Simulation summary

adsorbate-free Cu(111) paired with beta-Si3N4(0001) having 6.0 OH and 6.0 NH per square nanometre, initial uptake of (cyclopentadienyl)trimethoxohafnium with no inhibitor, precursor at 10 Pa by transition-state theory on optB88-vdW//r2SCAN+rVV10 (no better than guessing on published processes) (remark: r2SCAN+rVV10 missed its lab check on sticking probabilities; first steps on ideal surfaces, not a film's selectivity; the limits are for a further step that takes 1 s or no time; the slab has a lower form; this approach missed its lab check on selectivity) => lower limit of log10 of the uptake rate on Cu(111) over that on hydroxylated Si3N4 (150 °C) -6.0, lower limit of log10 of the uptake rate on Cu(111) over that on hydroxylated Si3N4 (250 °C) -8.6, lower limit of log10 of the uptake rate on Cu(111) over that on hydroxylated Si3N4 (350 °C) -9.9, upper limit of log10 of the uptake rate on Cu(111) over that on hydroxylated Si3N4 (150 °C) -4.4, upper limit of log10 of the uptake rate on Cu(111) over that on hydroxylated Si3N4 (250 °C) -5.0, upper limit of log10 of the uptake rate on Cu(111) over that on hydroxylated Si3N4 (350 °C) -4.9
amorphous La2O3, reaction La-O + HF → La-F + H-O of one molecule with one La-O bond, at one 2.46 Å bond picked as typical, with the attacked La bonded to 7 O, and the leaving O to 4 La at angles of 104°, 106° and 135° to the bond by r2SCAN+rVV10 (remark: this method missed its lab check on reaction energies; a learned potential made the glass; other bonds change too; the search is unsure in glasses with a metal; the molecule falls apart with no barrier) => reaction energy (from the free gas and the empty glass, negative if favourable) -1.68 eV
amorphous In-Ga-Zn oxide (In:Ga:Zn = 5:1:6), O atom (of a hydroxyl; neighbours Zn at 2.01 Å (which has 4 O), In at 2.17 Å (5 O), Zn at 2.32 Å (5 O); H at 0.990 Å; 0.99 Å from the defect) at interstitial H (charge +1; as a hydroxyl; nearest metals Zn at 2.4 Å, Zn at 2.4 Å, In at 2.5 Å, Zn at 2.8 Å and In at 2.9 Å) by LAK ΔSCF on r2SCAN geometries (remark: a learned potential made the glass; without the cell's charged background, about 0.2 eV higher per unit of positive charge) => core-level O 1s binding-energy shift (relative to its element's mean in the defect-free film) 1.32 eV
Al/Cu(111) (single adatom, 1.5% biaxial tensile strain) by RPBE (remark: not checked against measurements) => hopping diffusion barrier in the easiest direction 0.043 eV
splitting of chemisorbed SiH2F2 into adsorbed SiHF2 and a hydrogen adatom on Si-terminated NbSi2(10-12) by rev-vdW-DF2 (remark: not checked against measurements) => reaction energy (each species adsorbed separately) -0.30 eV
gas-phase ion-pair formation e⁻ + SnCl4(py) → SnCl3(py)⁺ + Cl⁻ + e⁻, py: pyridine by ωB97M-V//ωB97X-D3(BJ) (remark: not checked against measurements) => thermochemical threshold energy at 0 K 6.20 eV
Rh self-diffusion along the Σ11 (113)[1-10] symmetric tilt grain boundary in fcc Rh by DFT (r2SCAN) (remark: this method missed its lab check) => migration barrier of the Rh vacancy (along [1-10]) 0.77 eV, migration barrier of the Rh vacancy (along [33-2]) 1.69 eV, migration barrier of the Rh self-interstitial (along [1-10]) 0.66 eV, migration barrier of the Rh self-interstitial (along [33-2]) 0.93 eV
HCl-modified H-Si(111) (originally one H on each top Si, 3.5 HCl/nm² added), recoil ejection of SiCl3 from the surface, kick along the outward normal to the group SiCl3 as a whole, which has 1 Si-Si bond to the surface and whose Si lies 1.10 Å below the highest atom, 1.15 nm² cell at 0 K, one trajectory after a recoil of 3.779 eV by r2SCAN molecular dynamics => magnetic moment within the SiCl3's atomic spheres (at 22.79 fs) 0.00 μB, magnetic moment within the SiCl3's atomic spheres (at 49.19 fs) 0.00 μB, magnetic moment within the SiCl3's atomic spheres (at 82.19 fs) 0.00 μB, magnetic moment within the SiCl3's atomic spheres (at 137.19 fs) 0.00 μB
HCl adsorbed on zinc-blende ZnS(110), with one H2S for each top Zn, a third of them split into SH and H, coverage 0.82 per nm², reacted: split into Cl (on Zn) and H (on S), 1 Cl-H bond opened by ωB97M-V//r2SCAN+rVV10 (remark: not checked against measurements; the surface is metastable, as it has a lower form; other products may be lower) => reactive adsorption energy from the gas (negative if exothermic) -0.63 eV
W(110) (clean surface), tricarbonyl(cycloheptatriene)molybdenum adsorbed on a full inhibitor layer of acetic acid (bound by AcOH → C2H3O2* + ½ H2; 7.4 per nm²), less one molecule per cell,, 1.48 nm² cell by transition-state theory on optB88-vdW//r2SCAN+rVV10 (remark: not checked against measurements; with estimated vibrations) => log10 of the rate constant of molecular desorption in s⁻¹ (150 °C) 11.5, log10 of the rate constant of molecular desorption in s⁻¹ (250 °C) 12.8
amorphous oxide with a metal composition of In:Ga:Zn = 4:1:1, O atom (bonded to 1 In, 1 Ga and 2 Zn at 1.85 to 2.32 Å), defect-free, quenched sample 3 by DFT (r2SCAN) (remark: such values missed their lab check; a learned potential made the glass) => quadrupole coupling C_Q of ¹⁷O -3.25 MHz, field-gradient asymmetry η 0.79
gas-phase reaction InEt3 → InEt2 + Et by PBE0-D3(BJ) => In-C distance to the leaving ligand in the reactant 2.179 Å, total Wiberg-Mayer bond order to the leaving ligand 0.83, relaxed force constant of the bond that breaks 174 N/m, Bader charge on the leaving ligand in the reactant -0.40 e, electronic dissociation energy to unrelaxed fragments 276 kJ/mol
aqueous conversion of [ZrF2(OH)2(H2O)2] (distorted octahedral, singlet) to [ZrF2(OH)2(H2O)3] (pentagonal bipyramidal, singlet), balanced by liquid water by PBE0-D3(BJ)/SMD//B3LYP-D4 with no outer waters (remark: not checked against measurements) => standard Gibbs energy change at 25 °C 29.4 kJ/mol
gas-phase reaction CoCp2 + NH3 → CoCp(NH2) + CpH by ωB97M-V//PBE0-D3(BJ) (remark: not checked against measurements; a ground state's spin is unsure; the products need a change of spin; the barrier from the reactants' complex may be much higher) => activation enthalpy at 298 K (one step, from separated reactants) 140.8 kJ/mol, Gibbs energy of activation at 298 K and 1 bar (one step, from separated reactants) 184 kJ/mol, Gibbs energy of activation at 500 K and 1 bar (one step, from separated reactants) 214 kJ/mol, Gibbs energy of activation at 700 K and 1 bar (one step, from separated reactants) 244 kJ/mol
rearranged form of bare β-Ga2O3(010), after adsorbing 7.3 HBr per nm², reaction HBr(g) → HBr(surface, split or whole), 1.37 nm² cell by rev-vdW-DF2//r2SCAN+rVV10 (remark: not checked against measurements; a rebuilt layer, which a real surface needn't reach) => mean reaction energy (from zero up to this coverage) -1.79 eV, mean reaction energy (from 5.1 per nm² up to this coverage) -1.18 eV
a-InGaZnO4 (low density, 4.75 g/cc), In atom (neighbours O at 2.06, 2.12 and 2.12 Å; nearest metal Zn at 3.10 Å; 1.82 Å from the defect) with the most spin in its sphere at an O vacancy (charge +1; the missing O was bonded to 1 In, 1 Ga and 1 Zn; nearest metals In at 1.8 Å, Zn at 2.0 Å, Ga at 2.8 Å, In at 3.6 Å and Zn at 4.0 Å) by DFT (r2SCAN) (remark: not checked against measurements; a learned potential made the glass; this method's Ga and In couplings were 30 to 70% too small in two measured radicals; the isotropic part lacks core polarization; this form is never the stable one in HSE06) => isotropic ¹¹⁵In hyperfine coupling 3997 MHz, principal ¹¹⁵In hyperfine value (smallest in size) 3889 MHz, principal ¹¹⁵In hyperfine value (middle in size) 3891 MHz, principal ¹¹⁵In hyperfine value (largest in size) 4209 MHz